DFT results

According to r2SCAN+rVV10, a film of rhombohedral BaTiO3(11-20) on cubic Si(110), lattice match 3 has a work of separation W_sep of 1.78 J/m^2 and a minimum distance across the interface d_min of 1.67 Å.

At the r2SCAN+rVV10 level, Pm-3m YB6(110) on P-3m1 Zr5Te6(10-11) shows a work of separation W_sep of 1.39 J/m^2, a minimum distance across the interface d_min of 2.30 Å and a V_CPD of 1.48 eV.

At the r2SCAN+rVV10 with HSE06 band edges level, BiBrTe/PtTeSe bilayer (remark: this method failed a lab check: barrier for holes) shows a valence band lineup (bottom layer measured from the top layer) of 0.346 eV.

At the r2SCAN+rVV10 with HSE06 band edges level, the cubic YPt3(110)/trigonal SiO2(01-11) contact (remark: this method failed a lab check: a barrier's change between two metals on one substrate) shows a Schottky barrier Φ_n of 3.56 eV and a Schottky barrier Φ_p of 4.31 eV.

At the r2SCAN+rVV10 with HSE06 band edges level, the L10 NbIr(101)/perovskite GdScO3(110) contact (remark: this method failed a lab check: a barrier's change between two metals on one substrate; 4f levels left out) shows a Schottky barrier Φ_n of 2.48 eV and a Schottky barrier Φ_p of 3.80 eV.

At the r2SCAN+rVV10 level, a film of fcc Pt(100) on bcc Cr(100), lattice match 3 shows a work of separation W_sep of 4.38 J/m^2, a minimum distance across the interface d_min of 2.41 Å and a V_CPD of 1.99 eV.

According to r2SCAN+rVV10, a film of orthorhombic PbBr2(001) on cubic HfO2(111) has a work of separation W_sep of 0.372 J/m^2, a minimum distance across the interface d_min of 2.36 Å and an interfacial dipole of -0.0107 eV.

At the HSE06 with r2SCAN's spin-orbit shift level, WSeS/PtTeSe bilayer shows a calculated energy gap of the bottom layer of 1.13 eV and a calculated energy gap of the top layer of 1.90 eV.

According to r2SCAN, a (011)-oriented surface of HfFe2Si2 (Pbcm) has an E_vac − E_F of 4.33 eV.

According to r2SCAN+rVV10 with HSE06 band edges, cubic GaP(110) on an orthorhombic BaTiO3(010) substrate has a valence band lineup (film measured from the substrate) of 3.26 eV and a conduction band lineup (film measured from the substrate) of 1.96 eV.

According to a dielectric-dependent hybrid+SOC, the β-Al0.75In0.5Ga0.75O3/β-Ga2O3 interface, (−201) orientation, at the in-plane lattice constant of β-Al0.75In0.5Ga0.75O3 (remark: this method failed a lab check: barrier for holes) has a valence band lineup (first layer measured from the second layer) of 0.195 eV.

According to r2SCAN+rVV10 with HSE06 band edges, orthorhombic Sr3GeO(010) on a tetragonal HfO2(001) substrate has a valence band lineup (film measured from the substrate) of 5.62 eV and a conduction band lineup (film measured from the substrate) of -0.0259 eV.

At the r2SCAN+rVV10 level, a film of marcasite-type NiSb2(101) on pyrite-type PdSb2(110), lattice match 3 shows a work of separation W_sep of 1.35 J/m^2, a minimum distance across the interface d_min of 2.59 Å and a V_CPD of 0.207 eV.

According to r2SCAN+rVV10, a film of AlB2-type YSi2(11-20) on SnSe(100) [Pnma] has a minimum distance across the interface d_min of 2.88 Å and an interfacial dipole of -0.0348 eV.

At the r2SCAN with hybrid band edges level, Zr0.8La0.2O1.9 on a GaN substrate (remark: a learned potential made the glass) shows a valence-band offset ΔE_v (barrier for holes) of 1.17 eV.

According to r2SCAN+rVV10 with HSE06 band edges, the rutile IrO2(110)/post-perovskite CaPtO3(011) contact (remark: this method failed a lab check: a barrier's change between two metals on one substrate) has a Schottky barrier Φ_n of 2.20 eV and a Schottky barrier Φ_p of 0.911 eV.

At the r2SCAN+rVV10 with HSE06 band edges level, rhombohedral CuRhO2(01-12) on a defect chalcopyrite ZnIn2Te4(100) substrate, lattice match 2 shows a valence band lineup (film measured from the substrate) of -0.548 eV and a conduction band lineup (film measured from the substrate) of 0.297 eV.

According to r2SCAN+rVV10 with HSE06 band edges, pyrochlore La2Zr2O7(110) on a tetragonal Ba3SiO5(112) substrate has a valence band lineup (film measured from the substrate) of -1.11 eV and a conduction band lineup (film measured from the substrate) of -0.501 eV.

At the r2SCAN+rVV10 level, a film of cubic CoGa(110) on cubic K2O(111) shows a minimum distance across the interface d_min of 3.30 Å and an interfacial dipole of 2.86 eV.

At the r2SCAN with HSE06 band edges level, Sc on GaP(110) (remark: this method failed a lab check: a barrier's change between two contacts on one III–V crystal; this method failed a lab check: a barrier's change between two nitrides or other such compounds on Si or Ge) shows a Schottky barrier Φ_n of 0.971 eV and a Schottky barrier Φ_p of 1.26 eV.

According to r2SCAN+rVV10 with HSE06 band edges, the fcc Al(100)/hexagonal CaIn2P2(0001) contact, lattice match 3 (remark: this method failed a lab check: a barrier's change between two metals on one substrate) has a Schottky barrier Φ_n of 0.967 eV and a Schottky barrier Φ_p of 0.174 eV.

At the r2SCAN+rVV10 level, Ti-terminated Ti3SiC2(0001) with a W(110) overlayer shows a work of separation W_sep of 5.16 J/m^2, a work of adhesion (capped at twice the metal surface energy) of 5.16 J/m^2, a Young's contact angle of 71.5 deg and an interfacial distance of 2.45 Å.

At the r2SCAN+rVV10 level, a film of monoclinic ZrTe3(001) on NaTl-type LiGa(100), lattice match 2 shows a work of separation W_sep of 0.791 J/m^2, a minimum distance across the interface d_min of 2.63 Å and a V_CPD of 1.07 eV.

At the r2SCAN+rVV10 with HSE06 band edges level, P42/mbc PdSe(001) on P-4m2 InGaP2(100) [zincblende (110)] shows a valence band lineup (film measured from the substrate) of -0.257 eV and a conduction band lineup (film measured from the substrate) of -1.13 eV.

At the r2SCAN+rVV10 with HSE06 band edges level, WTe2/SnSe bilayer shows a conduction band lineup (top layer measured from the bottom layer) of -0.430 eV.

According to r2SCAN+rVV10 with HSE06 band edges, post-perovskite CaPtO3(010) on a tetragonal SnO2(100) substrate, lattice match 2 has a valence band lineup (film measured from the substrate) of 1.02 eV and a conduction band lineup (film measured from the substrate) of 1.27 eV.

At the r2SCAN+rVV10 level, P-3m1 Nd2O2S(0001) on R-3c Al2O3(0001) shows a work of separation W_sep of 1.85 J/m^2, a minimum distance across the interface d_min of 1.78 Å and an interfacial dipole of -0.599 eV.

According to HSE06+SOC, the HgxCd1−xSe (x = 0.25)/HgxCd1−xS (x = 0.5625) interface, (001) orientation, at the in-plane lattice constant of Hg0.5625Cd0.4375S has a conduction band lineup (second layer measured from the first layer) of -0.175 eV, a valence band lineup (first layer measured from the second layer) of 0.377 eV, a calculated energy gap of the first layer of 0.842 eV and a calculated energy gap of the second layer of 1.04 eV.

According to r2SCAN+rVV10, Ga4SbAs3 (P-43m) has a V/N of 23.9 Å^3/atom.

According to r2SCAN with HSE06 band edges, the Ti2AlC–GaAs(110) interface (remark: this method failed a lab check: a barrier's change between two contacts on one III–V crystal; this method failed a lab check: a barrier's change between two nitrides or other such compounds on Si or Ge) has a Schottky barrier Φ_n of 0.387 eV and a Schottky barrier Φ_p of 0.838 eV.

According to HSE06 with r2SCAN's spin-orbit shift, ZrSSe/WSe2 bilayer has a calculated energy gap of the bottom layer of 1.72 eV and a calculated energy gap of the top layer of 1.38 eV.

At the r2SCAN+rVV10 level, a film of trigonal CaMg2Sb2(0001) on cubic Si(110), lattice match 3 shows a work of separation W_sep of 1.08 J/m^2, a minimum distance across the interface d_min of 2.55 Å and an interfacial dipole of -1.78 eV.